Q: What does PBEsol ΔSCF on HSE06 geometries give for an added N atom (bonded to 2 O at 1.39 to 1.47 Å and 1 Ga at 1.96 Å; 0.5 Å into the amorphous HfO2 from the interface) at an O vacancy with added NH (charge +4; 0.4 Å into the amorphous InGaZn4O7 from the interface) in a stack of a-HfO2/a-InGaZn4O7 stack (remark: atoms' shifts narrowly missed their lab check; one small model of the interface; includes a wider rearrangement of the stack; atoms move off their sites; the passivant doesn't stay bonded at the defect)?
A: The XPS binding energy of N 1s from the valence-band edge of amorphous InGaZn4O7, with single-line calibration to experiment is 399.63 eV.

Q: What does r²SCAN give for an O atom (bonded to 2 In and 1 Ga; 3.65 Å from the defect) at interstitial H (charge -1; as a hydroxyl; nearest metals Ga at 2.2 Å, Zn at 2.2 Å, Ga at 2.5 Å, Zn at 2.6 Å and In at 3.1 Å) in amorphous InGaZnO_x (In/Ga/Zn molar ratio 4/2/3) (remark: not checked against measurements; a learned potential made the glass; metals trap two of the electrons, and in HSE06 such forms are almost never as stable as charge +1; includes a lasting rearrangement of the glass; without the cell's charged background, about 0.2 eV higher per unit of positive charge; with the core hole its sign may differ)?
A: The initial-state O 1s core-level binding energy shift relative to the O average in the defect-free film is 0.00 eV and the O 1s binding energy shift in the initial-state approximation, relative to the same atom without the defect is -0.36 eV.

Task: estimate the r2SCAN+rVV10 result for a single Cu adatom on W(110), with half a layer of O in threefold hollows (2×1) (remark: this method missed its lab check on barriers).
Answer: adatom migration barrier for hopping in the most favourable direction 0.386 eV and hopping diffusion barrier along the second easiest direction 1.636 eV

Q: What does CCSD(T)//ωB97X-D3(BJ) give for gaseous GaMe(OMe) (name: methoxo(methyl)gallium) (remark: not checked against measurements)?
A: The vertical ionization potential is 7.57 eV, the first adiabatic ionization energy is 6.58 eV, the vertical electron affinity (VEA) is 1.08 eV, the EA_ad is 1.49 eV and the vertical detachment energy (VDE) of the anion is 1.77 eV.

Task: estimate the r2SCAN+rVV10 result for a C atom (in C5HF6O2, which has no bond to the surface; bonded to O and 2 C; one of 2 alike) of reacted hexafluoroacetylacetone (enol) (split into C5HF6O2 (with no bond to the surface) and H (on N)) on non-crystalline Si3N4 functionalized with NH2 at 4.3 groups/nm² and NH at 4.3 groups/nm² (coverage 0.86 per nm²) (remark: one small patch, and a learned potential made the glass; the surface is metastable, as it has a lower form; other products may be lower).
Answer: C-O bond distance 1.24 Å, minimum C–C bond length 1.41 Å, longest C–C bond length 1.55 Å and height above the topmost non-hydrogen atom of the adsorbate-free surface 1.4 Å

Q: What does r²SCAN give for an O atom (bonded to 2 Ga and 1 Zn; 3.09 Å from the defect) at interstitial H (charge -1; as H on metal; nearest metals Ga at 1.7 Å, Ga at 1.8 Å, Ga at 2.5 Å, In at 2.8 Å and Ga at 3.2 Å) in amorphous InGaZnO4 quenched at 270 K/ps (remark: not checked against measurements; a learned potential made the glass; usually not the lowest form at this charge; includes a lasting rearrangement of the glass; without the cell's charged background, about 0.2 eV higher per unit of positive charge; with the core hole its sign may differ)?
A: The initial-state O 1s core-level binding energy shift relative to the O average in the defect-free film is -0.34 eV and the O 1s binding energy shift in the initial-state approximation, relative to the same atom without the defect is -0.11 eV.

Q: What does r²SCAN give for (Al, Ta)-codoped t-Hf0.5Zr0.5O2 (P42/nmc) with dopants on 3.12% and 3.12% of cation sites, respectively (stress-free, one quasi-random Hf15Zr15AlTaO64 cell) (remark: not checked against measurements)?
A: The shortest edge length of the pseudo-cubic unit cell is 5.069 Å, the intermediate pseudocubic lattice constant is 5.075 Å and the longest pseudocubic axis is 5.223 Å.

Q: What does r2SCAN+rVV10//rev-vdW-DF2 give for the reaction Ru(CH2CHCHCH)(PhEt)* → Ru(PhEt)* + CH2CHCHCH* on Ru(10-11) (PhEt: ethylbenzene) (remark: this method puts whole depositions too far uphill)?
A: The reaction energy for separately adsorbed reactants and products is -0.40 eV.

Task: estimate the r2SCAN-D4/SMD//B3LYP-D4 with 12 explicit outer waters result for the aqueous half-reaction [Ti(OH)(H2O)5]³⁺ + e⁻ ⇌ [Ti(OH)(H2O)5]²⁺ (remark: the method's mean absolute error on like measurements is 0.30 V).
Answer: E⁰ vs. standard hydrogen electrode -0.20 V

Q: What does ωB97M-V//ωB97X-D3(BJ) give for the gas-phase dissociation Si(vinyl)Cl⁺ → Si(vinyl)⁺ + Cl (remark: not checked against measurements)?
A: The E_diss at 0 K is 2.64 eV.

Q: What does RPBE give for interfacial B in the Rh(111)/SiO2(0001) coincidence interface (crystalline SiO2, α-quartz structure, O-terminated) (one solute atom per 0.81 nm², matched at 13:4 surface cells, rotated by 13.9°, SiO2 strained by -1.5% and -1.5%) (remark: the same calculation in r2SCAN missed its lab check; an idealized interface, with no sites tried inside the SiO2; the fracture surfaces are metastable; the bare oxygen-rich face may have a lower form)?
A: The Rice-Wang change in cleavage work per impurity atom (negative when embrittling), impurity left on the Rh side of the cleaved interface is 1.12 eV.

In experiments on TiB2 (P6/mmm), a = 3.026 Å (hexagonal).
Q: What does RPBE give for AlB2-type TiB2 [P6/mmm]?
A: The lattice parameter a is 3.049 Å and the cell length c is 3.248 Å.

Q: What does PBEsol give for In-doped wurtzite AlN with In on 16.7% of cation sites ((0001) film at 0% biaxial strain, one quasi-random Al40In8N48 cell) (remark: not checked against measurements)?
A: The lattice parameter a is 3.179 Å and the cell length c is 5.112 Å.

Q: What does PBEsol + Landauer transport give for the Σ41 (910)[001] symmetric tilt grain boundary in fcc Cu (remark: the same calculation in r2SCAN missed its lab check)?
A: The resistance–area product (RA) is 0.0709 fΩ m², the ⟨R⟩, average electron reflection probability is 7.36 % and the Landauer G/A is 1.038 ×10¹⁵ S/m².

Task: estimate the transition-state theory on RPBE//r2SCAN+rVV10 result for the reaction H* + H* → H2(g) (recombinative desorption) with one atom from each of two neighbouring top atoms that aren't dimerised (SiH-H and SiH-H) on H-covered Si(001)-2×1, strained by +3.0% in its plane (2.51 nm² cell) (remark: r2SCAN+rVV10 missed its lab check on barriers; a lower path may exist).
Answer: log k (base 10, s⁻¹), 400 °C -3.7, log k (base 10, s⁻¹), 600 °C 0.7, log k (base 10, s⁻¹), 800 °C 3.5 and log k (base 10, s⁻¹), 1000 °C 5.4

Task: estimate the RPBE result for RuAl [Pm-3m] (in uniaxial strain normal to (111), lateral lattice held) (remark: past the first instability in r2SCAN).
Answer: tensile stress (true) at 36% extension 28.3 GPa, tensile stress (true) at 39% extension 28.1 GPa, tensile stress (true) at 42% extension 28.0 GPa, tensile stress (true) at 45% extension 27.8 GPa and tensile stress (true) at 48% extension 27.6 GPa

Task: estimate the rev-vdW-DF2 result for SiH3N(CH3)2(a) → N(CH3)2(a) + SiH3(a) on the molybdenum (110) surface (remark: it probably has a faster way to split).
Answer: breaking N-Si bond distance at the TS 2.60 Å, abs(ν_imag) at the TS, rigid slab 139 cm^-1, q_ads(TS), net Bader charge -0.85 e and zero-point energy correction to the forward activation energy -0.08 eV

Task: estimate the r2SCAN+rVV10 result for C2H6 adsorbed on TiN(111), with a full layer of O in the places of the next N (coverage 1.08 per nm², intact) (remark: not checked against measurements; an idealized termination).
Answer: adsorption energy (negative if bound) -0.21 eV

Task: estimate the r²SCAN result for an As_O center in alpha-quartz O2Si (in its lowest form at each charge) (remark: the spin is unsure; not checked against measurements).
Answer: transition level ε(+/0) measured from the VBM 1.66 eV, pressure coefficient of the (+1/0) charge transition level with respect to the valence band edge 64 meV/GPa and shift per unit pressure of the (+1/0) trap depth measured from the conduction band edge, EC − ET 29 meV/GPa

Task: estimate the r²SCAN result for an O atom (bonded to 2 In and 2 Zn; 2.58 Å from the defect) at an O vacancy (charge +2; the missing O was bonded to 2 In and 1 Zn; nearest metals Zn at 2.2 Å, In at 2.3 Å, In at 2.7 Å, Zn at 3.2 Å and In at 3.3 Å) in amorphous InGaZnO_x (In/Ga/Zn molar ratio 5/1/3) (remark: such values missed their lab check; a learned potential made the glass).
Answer: ¹⁷O NMR quadrupolar coupling parameter C_Q 3.64 MHz and quadrupole asymmetry parameter η 0.85

Q: What does r²SCAN give for GaN (P63mc) with Si on 1.39% of the Ga sites (6.1×10²⁰ cm⁻³) (periodic array of neutral dopants, at the undoped r2SCAN lattice, no spin-orbit coupling) (remark: not checked against measurements)?
A: The Fermi level relative to the conduction band minimum in the rigid-band model of the undoped host with the same number of electrons is 0.968 eV and the rigid-band density of states at the Fermi level of the undoped host at the same electron concentration is 1.3e+21 per eV per cm³.

Q: What does r2SCAN+rVV10//rev-vdW-DF2 give for the SiH3/MoSi2(110) adlayer (tetragonal, Mo/Si-terminated substrate) (1.25 nm² cell) (remark: not checked against measurements)?
A: The average formation energy per adsorbate at a coverage of 6.4 nm⁻², relative to gas-phase SiH4 and H2 is -0.95 eV, the average formation energy per adsorbate at a coverage of 7.2 nm⁻², relative to gas-phase SiH4 and H2 is -0.80 eV and the average formation energy per adsorbate at a coverage of 8.0 nm⁻², relative to gas-phase SiH4 and H2 is -0.66 eV.

Task: estimate the RPBE result for a Mn_Al center in Al3Sc [#221] (remark: not checked against measurements).
Answer: formation energy relative to the most stable Mn site in the extreme Al-rich limit, where a native defect has zero formation energy 0.98 eV, formation energy relative to the most stable Mn site in the extreme Sc-rich limit, where a native defect has zero formation energy 0.00 eV and formation energy above that of the most favorable Mn site, for chemical potentials at the middle of their allowed range 0.00 eV

Task: estimate the B2GP-PLYP-D3(BJ)//ωB97X-D3(BJ) result for the gas-phase electron–TaO2Br collision process yielding the TaO2⁺ fragment ion, a neutral Br atom and 2 free electrons (remark: not checked against measurements).
Answer: thermochemical threshold at 0 K 12.53 eV

Q: What does r²SCAN give for BaIn2Pt [#63] (r2SCAN structure, axes a < c < b)?
A: The ballistic-limit conductance per cross-sectional area, current crossing the (001) plane is 0.368 ×10¹⁵ S/m², the ballistic-limit conductance per cross-sectional area, current crossing the (100) plane is 0.349 ×10¹⁵ S/m², the ballistic-limit conductance per cross-sectional area, current crossing the (010) plane is 0.308 ×10¹⁵ S/m², the ballistic-limit conductance per cross-sectional area, current crossing the (110) plane is 0.340 ×10¹⁵ S/m², the ballistic-limit conductance per cross-sectional area, current crossing the (101) plane is 0.345 ×10¹⁵ S/m² and the ballistic-limit conductance per cross-sectional area, current crossing the (011) plane is 0.370 ×10¹⁵ S/m².

Q: What does ωB97M-V/C-PCM//B3LYP-D4 give for the reaction in which water breaks the Si-H bond of aqueous SiHF2-H (3 further explicit waters, in pure water, associative path) (remark: this method missed its lab check; a structure keeps a stray imaginary mode)?
A: The G_rel of the intermediate (adduct, 25 °C, separated reactants as reference) is 30.9 kJ mol⁻¹.

Task: estimate the B2GP-PLYP-D3(BJ)//ωB97X-D3(BJ) result for the dipolar dissociation (DD) channel e⁻ + PdOF → F⁻ + [PdO]⁺ + e⁻ (gas phase) (remark: not checked against measurements).
Answer: thermochemical threshold at 0 K 9.52 eV

Q: What does ωB97X-D3(BJ) give for gaseous LaCl3(OH2)⁺ (doublet, cation of: aquatrichlorolanthanum)?
A: The θ_max(Cl–La–O) is 127 degrees.

Q: What does rev-vdW-DF2 give for SiClCH2CHCH2 on Si-terminated MnP-type RhSi(011), axes b < a < c?
A: The minimum bond length from adsorbed-species carbon to surface rhodium is 2.19 Å, the minimum bond length from adsorbed-species carbon to surface silicon is 1.93 Å, the minimum bond length from adsorbed-species silicon to surface rhodium is 2.33 Å, the length of the longest C-C bond within the adsorbed species is 1.53 Å, the internal C-Si bond length of the adsorbate is 1.90 Å and the internal Si-Cl bond length of the adsorbate is 2.12 Å.

Q: What does r²SCAN give for LuNiSn4 [Cmmm] (r2SCAN structure, axes a < c < b)?
A: The ballistic-limit conductance per cross-sectional area, current crossing the (111) plane is 0.440 ×10¹⁵ S/m².

Task: estimate the ωB97M-V/SMD//B3LYP-D4 result for the first intermediate in the aqueous cleavage of the Si-O bond of Si(OSiH3)2(OH)-OSiH3 (a cluster model of SiO2) by acetic acid (3 further explicit waters, etchant at 1 mol/L, associative path; at this point: adduct).
Answer: Si-O WBO (bond to leaving group) 0.55, net atomic charge of the silicon centre from intrinsic atomic orbitals 1.86 e and intrinsic atomic orbital (IAO) charge of the departing oxygen -0.98 e

Q: What does one-shot HSE06 on r2SCAN+rVV10 orbitals and geometries give for a freestanding (0001)-oriented film of wurtzite ZnO (P63mc, 4 cation layers thick) (2×2 cell, with 1 × (O²⁻ added on the positive face and O²⁻ taken off on the negative face) per 36 Å² cell) (remark: not checked against measurements; rough, as the bare film leaves this phase)?
A: The ΔE per added surface charge pair vs. the bare slab (ΔE < 0 is favorable) is 1.453 eV.